First-principles data

LAK ΔSCF on r2SCAN geometries run on amorphous indium zinc oxide with an atomic In:Zn ratio of 2:1, hydroxyl's O at interstitial H (charge -1; with two electrons trapped on metals) (remark: a learned potential made the glass; without the cell's charged background, about 0.2 eV higher per unit of positive charge; most sites may ionize in a larger cell; some sites aren't minima in HSE06; most sites include a lasting rearrangement of the glass; most sites are probably less stable than at charge +1) finished: O 1s BE shift vs. the defect-free film's O mean (average of 33 sites) = 1.24 eV, minimum ΔEB(O 1s) over 33 sites, referenced to the mean for O in the defect-free film = 0.54 eV, highest O 1s core-level shift among 33 sites, relative to the mean O 1s binding energy of the defect-free film = 1.95 eV, mean O 1s core-level binding-energy shift over the 6 sites bonded to 2 In (relative to the O mean in the defect-free film) = 1.14 eV, O 1s core-level shift (CLS) from the mean O 1s binding energy of the defect-free film, averaged over the 7 sites with 2 In and 1 Zn nearest neighbours = 1.46 eV, mean O 1s core-level binding-energy shift over the 6 sites bonded to 3 In (relative to the O mean in the defect-free film) = 1.19 eV
PBEsol ΔSCF on r2SCAN+rVV10 geometries run on (101) surface of α-cristobalite SiO2 with a single-silanol density of 4.9 nm⁻², O atom (in CH3O3S; bonded to S) of the adsorbed product of the step OH* + MeSO3H → O3SMe* + H2O, areal coverage of 0.61 per square nanometer (remark: not checked against measurements; the product may have lower forms) finished: O 1s core-electron binding energy (CEBE) shift referenced to O attached to S in an isolated CH3SO3H molecule = -0.28 eV
HSE06 ΔSCF on r2SCAN geometries run on hexagonal La2O3 in P-3m1, Ge_La-N_O, charge +2, on the O site with 4 La at 2.37 to 2.45 Å, atom: O with 1 N at 1.52 Å and 5 La at 2.65 to 2.90 Å, 1.5 Å from the defect (remark: such values missed their lab check) finished: O 1s BE shift referenced to the same crystallographic site in the pristine host = 2.53 eV, O 1s core-level shift with respect to the site-averaged pristine bulk value = 2.26 eV
HSE06 ΔSCF on r2SCAN+rVV10 geometries run on hydroxylated anatase TiO2(001), with 4.7 terminal OH per nm², O atom (in C2H7O3Ti; bonded to H and Ti; accepting an H bond from O, donating an H bond to O) of the adsorbed product of the step O-Ti(OMe)3* + H2O → O-Ti(OH)(OMe)2* + MeOH (earlier: Ti(OMe)4 monomer binds at O-H and loses OMe as MeOH), coverage 0.78 per nm² (remark: not checked against measurements; the real surface's full reconstruction is left out; the product may have lower forms) finished: O 1s chemical shift referenced to the oxygen atom bonded to 2 H in the free H2O molecule = -3.14 eV
LAK ΔSCF on r2SCAN geometries run on amorphous gallium zinc oxide with an atomic Ga:Zn ratio of 1:1, O atom (neighbours Ga at 1.88 Å (which has 3 O), Ga at 1.92 Å (5 O), Zn at 1.99 Å (4 O); 1.79 Å from the defect) at an O vacancy with one H 4.0 Å away (charge -1; as H on metal; the missing O was bonded to 2 Ga and 2 Zn; the metals nearest to the vacant site are Ga at 1.3 Å, Zn at 1.8 Å, Zn at 2.1 Å, Zn at 3.2 Å and Zn at 3.4 Å) (remark: not checked against measurements; a learned potential made the glass; metals trap two of the electrons; without the cell's charged background, about 0.2 eV higher per unit of positive charge) finished: O 1s XPS binding energy shift vs. the mean over O atoms in the defect-free film = -1.23 eV
LAK ΔSCF on r2SCAN geometries run on amorphous mixed oxide of indium, gallium and zinc in the atomic proportions 10:1:1, O atom (of a hydroxyl; neighbours In at 2.08 Å (which has 3 O), In at 2.21 Å (6 O), In at 2.43 Å (5 O); H at 1.017 Å; 1.02 Å from the defect) at interstitial H (charge -1; as a hydroxyl; nearest metals In at 2.6 Å, In at 2.6 Å, In at 2.7 Å, In at 2.8 Å and In at 3.1 Å) (remark: a learned potential made the glass; it may ionize in a larger cell; metals trap two of the electrons, and in HSE06 such forms are almost never as stable as charge +1; without the cell's charged background, about 0.2 eV higher per unit of positive charge) finished: O 1s XPS binding energy shift vs. the mean over O atoms in the defect-free film = 1.30 eV
r2SCAN ΔSCF on r2SCAN+rVV10 geometries run on hydroxylated monoclinic HfO2(001) surface (7.6 bridging OH/nm²), O atom (bonded to H and O; accepting an H bond from O, donating an H bond to O) of intact adsorbed H2O2, areal coverage of 0.95 per square nanometer (remark: not checked against measurements; less sure, as electrons probably drifted into a level that the hole pulls down) finished: BE(O 1s) − BE(O 1s of O bonded to H and O in gaseous H2O2) = -2.43 eV, final-state contribution to the O 1s core-level shift vs. gas-phase H2O2 O bonded to H and O = -2.82 eV
LAK ΔSCF on r2SCAN geometries run on amorphous In-Ga-Zn oxide (In:Ga:Zn = 3:2:1), O atom (of a hydroxyl; neighbours Ga at 1.93 Å (which has 4 O), In at 2.33 Å (6 O), In at 2.60 Å (6 O); H at 0.973 Å; 0.97 Å from the defect) at interstitial H (charge +1; as a hydroxyl; nearest metals Ga at 2.4 Å, Zn at 2.7 Å, In at 2.7 Å, Ga at 2.8 Å and In at 3.2 Å) (remark: a learned potential made the glass; without the cell's charged background, about 0.2 eV higher per unit of positive charge) finished: O 1s XPS binding energy shift vs. the mean over O atoms in the defect-free film = 2.34 eV
r2SCAN ΔSCF run on amorphous indium gallium oxide with an atomic In:Ga ratio of 2:1, hydroxyl's O at interstitial H (charge -1; with two electrons trapped on metals) (remark: a learned potential made the glass; without the cell's charged background, about 0.2 eV higher per unit of positive charge; most sites may ionize in a larger cell; some sites aren't minima in HSE06; some sites include a lasting rearrangement of the glass; most sites are probably less stable than at charge +1) finished: O 1s core-level shift (CLS) from the mean O 1s binding energy of the defect-free film, averaged over the 4 sites with 1 In and 1 Ga nearest neighbours = 1.30 eV
HSE06 ΔSCF run on amorphous SiO2 film on amorphous InGaZnO4, O atom (bonded to 1 H at 0.97 Å, 1 Si at 1.67 Å and 1 Zn at 2.05 Å; bonded to the added H; at the interface) at interstitial H (charge +1; 0.6 Å into the amorphous SiO2 from the interface) in a stack (remark: atoms' shifts narrowly missed their lab check; one small model of the interface) finished: EB − ⟨EB⟩ for O 1s (average taken inside the amorphous InGaZnO4 without the defect) = 3.69 eV
HSE06 ΔSCF on r2SCAN+rVV10 geometries run on Si0.5Ge0.5(100)-(2×1) slab whose dimer atoms each carry one Cl, O atom (in C4H10AlO; bonded to C and Al) of reacted AlMe2(OiPr) (split into C4H10AlClO (with Cl from the slab, with no bond to the surface) and CH3 (on Ge)), areal coverage of 0.82 per square nanometer (remark: not checked against measurements; one random arrangement of the alloy; other products may be lower) finished: O 1s BE shift (ref. O bound to C and Al in DMAI vapor) = -0.46 eV
LAK ΔSCF on r2SCAN geometries run on amorphous In-Ga-Zn oxide (In:Ga:Zn = 3:1:1), O atom (neighbours In at 2.09 Å (which has 6 O), In at 2.12 Å (5 O), In at 2.23 Å (5 O), In at 2.53 Å (5 O); 2.55 Å from the defect) at interstitial H (charge -1; as H on metal; nearest metals In at 1.8 Å, In at 2.0 Å, Ga at 3.2 Å, Zn at 3.3 Å and Ga at 3.5 Å) (remark: not checked against measurements; a learned potential made the glass; usually not the lowest form at this charge; without the cell's charged background, about 0.2 eV higher per unit of positive charge) finished: O 1s XPS binding energy shift vs. the mean over O atoms in the defect-free film = -0.66 eV
PBEsol ΔSCF on r2SCAN geometries run on rhombohedral perovskite AlLaO3, Mg_Al-Si_Al, charge 0, atom: O with 1 Si at 1.75 Å, 1 Mg at 2.06 Å and 4 La at 2.53 to 2.86 Å, 1.7 Å from the defect (remark: such values missed their lab check) finished: O 1s binding energy shift with respect to the pristine bulk = 0.17 eV
PBEsol ΔSCF on HSE06 geometries run on amorphous ZrO2 film on amorphous Al2O3, O atom (bonded to 3 Al at 1.77 to 1.84 Å; 2.6 Å from the defect's centre; 3.8 Å into the amorphous Al2O3 from the other interface) at an O vacancy (charge +2; 5.2 Å into the amorphous Al2O3 from the interface) in a stack (remark: atoms' shifts narrowly missed their lab check; one small model of the interface; includes a wider rearrangement of the stack) finished: O 1s BE shift vs. the same atom without the defect = 0.53 eV, initial-state O 1s binding energy shift relative to the same atom in the defect-free structure = 0.52 eV, core-hole screening contribution to the O 1s shift with respect to the same atom in the absence of the defect = 0.01 eV
LAK ΔSCF on r2SCAN geometries run on amorphous In-Zn oxide (In:Zn = 1:5), O atom (neighbours Zn at 2.02 Å (which has 3 O), Zn at 2.11 Å (4 O), In at 2.20 Å (5 O), In at 2.22 Å (5 O); 3.0 Å from the defect) at an O vacancy holding one H (charge +1; as H on metal; the missing O was bonded to 4 Zn; nearest metals Zn at 1.9 Å, Zn at 2.0 Å, Zn at 2.2 Å, Zn at 2.3 Å and Zn at 2.7 Å) (remark: not checked against measurements; a learned potential made the glass; without the cell's charged background, about 0.2 eV higher per unit of positive charge) finished: O 1s XPS binding energy shift vs. the mean over O atoms in the defect-free film = 0.23 eV
r2SCAN ΔSCF on r2SCAN+rVV10 geometries run on bare Ni(111), O atom (in CO; bonded to C) of the adsorbed product of the step CoCp(CO)2 → Co(C5H5)(CO)* + CO*, coverage 1.20 per nm² (remark: not checked against measurements; the product may have lower forms) finished: EB(O 1s) plus adsorbate-free surface work function, minus EB of O bonded to C in gaseous CoCp(CO)2 = -3.32 eV, initial-state part of the O 1s shift (relative to O bonded to C in gaseous CoCp(CO)2, after adding the adsorbate-free surface's work function) = -0.14 eV, final-state (screening) part of the O 1s shift (relative to O bonded to C in gaseous CoCp(CO)2, after adding the adsorbate-free surface's work function) = -3.18 eV